| Formula | Functional | Result |
|---|---|---|
| insertion Al(CH3) + H3C–SiH2Cl → H3C–Al(CH3)–SiH2Cl | CCSD(T) at the basis limit | barrier to insertion 110.82 kJ mol⁻¹; reaction energy E_rxn -98.28 kJ mol⁻¹; singlet-to-triplet excitation energy of the inserting species 205.22 kJ mol⁻¹ |
| insertion SiH(SiH3) + H3C–SiH3 → H3C–SiH(SiH3)–SiH3 | CCSD(T) (PySCF, jul-cc-pV(D+d)Z) | barrier to insertion 59.13 kJ mol⁻¹; reaction energy E_rxn -210.37 kJ mol⁻¹; singlet-to-triplet excitation energy of the inserting species 54.44 kJ mol⁻¹ |
| insertion GeH2 + H3C–SiH3 → H3C–GeH2–SiH3 | CCSD(T) (Psi4, jul-cc-pV(D+d)Z) | barrier to insertion 92.57 kJ mol⁻¹; reaction energy E_rxn -138.44 kJ mol⁻¹; singlet-to-triplet excitation energy of the inserting species 103.64 kJ mol⁻¹ |
| insertion BF + H3Si–SiH3 → H3Si–BF–SiH3 | r2SCAN (PySCF) | barrier to insertion 71.82 kJ mol⁻¹; reaction energy E_rxn -164.77 kJ mol⁻¹; singlet-to-triplet excitation energy of the inserting species 289.39 kJ mol⁻¹ |
| insertion Al(CH3) + H3C–SiH2SiH3 → H3C–Al(CH3)–SiH2SiH3 | CCSD(T) (PySCF, jul-cc-pV(D+d)Z) | barrier to insertion 152.59 kJ mol⁻¹; reaction energy E_rxn -107.03 kJ mol⁻¹; singlet-to-triplet excitation energy of the inserting species 198.09 kJ mol⁻¹ |
| insertion Al(SH) + H3Si–SiH3 → H3Si–Al(SH)–SiH3 | OrbMol (a learned potential, on PBE0 structures) | barrier to insertion 120.98 kJ mol⁻¹; singlet-to-triplet excitation energy of the inserting species 131.48 kJ mol⁻¹ |
| insertion Al(CH3) + H3Si–SiH2Cl → H3Si–Al(CH3)–SiH2Cl | ωB97M-V (Psi4, def2-TZVPD) | barrier to insertion 70.81 kJ mol⁻¹; reaction energy E_rxn -102.52 kJ mol⁻¹; singlet-to-triplet excitation energy of the inserting species 223.58 kJ mol⁻¹ |
| insertion CFCl + H3Si–SiH3 → H3Si–CFCl–SiH3 | CCSD(T) at the basis limit | barrier to insertion 29.55 kJ mol⁻¹; reaction energy E_rxn -256.92 kJ mol⁻¹; singlet-to-triplet excitation energy of the inserting species 154.64 kJ mol⁻¹ |
| insertion CCl(SH) + H3C–GeH3 → H3C–CCl(SH)–GeH3 | OrbMol (a learned potential, on PBE0 structures) | barrier to insertion 91.46 kJ mol⁻¹; reaction energy E_rxn -245.50 kJ mol⁻¹; singlet-to-triplet excitation energy of the inserting species 101.99 kJ mol⁻¹ |
| insertion As(NH2) + H3Si–SnH3 → H3Si–As(NH2)–SnH3 | OrbMol (a learned potential, on PBE0 structures) | barrier to insertion 6.98 kJ mol⁻¹; reaction energy E_rxn -186.91 kJ mol⁻¹; singlet-to-triplet excitation energy of the inserting species -11.80 kJ mol⁻¹ |
| insertion B(OH) + H3C–SiH3 → H3C–B(OH)–SiH3 | MP2 (PySCF) | barrier to insertion 106.27 kJ mol⁻¹; reaction energy E_rxn -214.27 kJ mol⁻¹; singlet-to-triplet excitation energy of the inserting species 270.87 kJ mol⁻¹ |
| insertion SiCl(OH) + H3Si–SiH3 → H3Si–SiCl(OH)–SiH3 | CCSD(T) at the basis limit | barrier to insertion 102.45 kJ mol⁻¹; reaction energy E_rxn -116.33 kJ mol⁻¹; singlet-to-triplet excitation energy of the inserting species 261.64 kJ mol⁻¹ |
| the insertion of Al(SiH3) into H3Si-SiH3 | OrbMol (a learned potential, on PBE0 structures) | barrier to insertion 88.64 kJ mol⁻¹; singlet-to-triplet excitation energy of the inserting species 124.12 kJ mol⁻¹ |
| insertion P(NH2) + H3Si–SiH3 → H3Si–P(NH2)–SiH3 | ωB97M-V (Psi4) | barrier to insertion 6.84 kJ mol⁻¹; reaction energy E_rxn -215.37 kJ mol⁻¹; singlet-to-triplet excitation energy of the inserting species 4.38 kJ mol⁻¹ |
| insertion Ga(PH2) + H3Si–GeH3 → H3Si–Ga(PH2)–GeH3 | MP2 (Psi4) | barrier to insertion 76.95 kJ mol⁻¹; reaction energy E_rxn -88.82 kJ mol⁻¹; singlet-to-triplet excitation energy of the inserting species 198.27 kJ mol⁻¹ |
| insertion CHCl + H3Si–SiH2OH → H3Si–CHCl–SiH2OH | OrbMol (a learned potential, on PBE0 structures) | barrier to insertion -24.27 kJ mol⁻¹; reaction energy E_rxn -408.89 kJ mol⁻¹; singlet-to-triplet excitation energy of the inserting species 23.38 kJ mol⁻¹ |